The (20$\bar{1}$) face of In$_{2}$V$_{2}$O$_{7}$ in C2/m was studied in r2SCAN meta-GGA, where its surface energy equals 0.9 J/m2.
Within r2SCAN meta-GGA, the (10$\bar{1}$1) face of Ca$_{2}$Cu$_{3}$SbO$_{6}$ in R$\bar{3}$c (remark: perhaps lowered by a distortion) is found to have a surface energy of 1.2 J/m2.
Within r2SCAN meta-GGA, the (111) face of Ba$_{7}$Al$_{4}$Ge$_{9}$ in Fmm2 is found to have a surface energy of 0.6 J/m2.
Within r²SCAN+rVV10, the (100) surface of SnTe5 in P2/m is found to have a surface energy of 0.3 J/m2.
The (131) surface of Co6Ge2B in Amm2 was studied in r2SCAN meta-GGA, where its surface energy equals 1.7 J/m2.
The (211) surface of chalcopyrite LiInSe2 in I-42d was studied in r2SCAN meta-GGA, where its surface energy equals 0.6 J/m2.
Within r²SCAN+rVV10, the (100) face of Li$_{2}$SnSe$_{3}$ in Cc (remark: may be polar) is found to have a surface energy of 0.5 J/m2.
Within r2SCAN meta-GGA, the (101) face of RuO$_{2}$ in I4$_{1}$/amd is found to have a surface energy of 0.9 J/m2.
Within r2SCAN meta-GGA, the (112) face of CuAu-I ordered In$_{0.5}$Ga$_{0.5}$As in P$\bar{4}$m2 is found to have a surface energy of 0.6 J/m2.
Within r2SCAN meta-GGA, the (100) face of Ti$_{4}$ON in I4$_{1}$md is found to have a surface energy of 2.3 J/m2.
The (100) face of ZnAlPS in Pmm2 was studied in r²SCAN+rVV10, where its surface energy equals 0.9 J/m2.
Within DFT (PBEsol), the (0001) face of Ni$_{3}$InSnSe$_{2}$ in R$\bar{3}$m (NM calculation) is found to have a surface energy of 0.6 J/m2.
Within r2SCAN meta-GGA, the (-113) surface of ZnSnF4 in P-1 is found to have a surface energy of 0.3 J/m2.
Within r²SCAN+rVV10, the (10$\bar{1}$0) face of Rh$_{7}$Ir$_{2}$ in P$\bar{3}$1m is found to have a surface energy of 3.2 J/m2.
Within r²SCAN+rVV10, the (001) surface of TiTaSe in P4/nmm is found to have a surface energy of 0.2 J/m2.
Within r2SCAN meta-GGA, the (10$\bar{1}$0) face of ordered Ge$_{0.75}$Si$_{0.25}$O$_{2}$ in P3$_{2}$21 (remark: perhaps lowered by a distortion) is found to have a surface energy of 1.6 J/m2.
Within r²SCAN+rVV10, the (20$\bar{1}$) face of InSbS$_{3}$ in P2$_{1}$/m is found to have a surface energy of 0.4 J/m2.
Within r²SCAN+rVV10, the (101) face of α-ZnCl$_{2}$ is found to have a surface energy of 0.4 J/m2.
Within r2SCAN meta-GGA, the (110) face of RbN$_{3}$ in P4/mmm is found to have a surface energy of 0.1 J/m2.
Within r2SCAN meta-GGA, the (10-11) facet of Nd-Cu-Be compound NdCu4Be in #187 is found to have a surface energy of 1.5 J/m2.
Within r2SCAN meta-GGA, the (101) face of Th$_{3}$In$_{2}$C in Cmmm is found to have a surface energy of 1.1 J/m2.
The (20$\bar{2}$5) face of Ta$_{6}$C$_{3}$N in R3 was studied in r2SCAN meta-GGA, where its surface energy equals 3.0 J/m2.
The (210) face of Hg$_{4}$BeS$_{5}$ in I$\bar{4}$ was studied in r2SCAN meta-GGA (remark: perhaps lowered by a distortion), where its surface energy equals 0.3 J/m2.
Within r2SCAN meta-GGA, the (111) face of ThTl$_{3}$ in Pm$\bar{3}$m is found to have a surface energy of 0.7 J/m2.
The (111) face of K$_{3}$In$_{3}$Bi$_{2}$ in Cmcm was studied in r2SCAN meta-GGA, where its surface energy equals 0.2 J/m2.
Within r2SCAN meta-GGA, the (100) face of MgFe$_{2}$O$_{4}$ in Fd$\bar{3}$m (remark: may be polar) is found to have a surface energy of 1.2 J/m2.
Within r2SCAN meta-GGA, the (10-1) surface of HgIn4Te3 in P2/c is found to have a surface energy of 0.2 J/m2.
The (10-12) facet of samarium aluminum bromide SmAl3Br12 in #152 was studied in r²SCAN+rVV10, where its surface energy equals 0.2 J/m2.
Within r2SCAN meta-GGA, the (01-12) surface of Mo3S3Br in R-3 is found to have a surface energy of 0.5 J/m2.
Within r²SCAN+rVV10, the (10-12) surface of Ni3Be2Si in P-3m1 (no spin) is found to have a surface energy of 2.3 J/m2.
The (211) face of A15 Ta$_{3}$Sn was studied in r2SCAN meta-GGA, where its surface energy equals 2.0 J/m2.
The (110) face of Cu$_{3}$As in Pm$\bar{3}$m was studied in r2SCAN meta-GGA, where its surface energy equals 0.9 J/m2.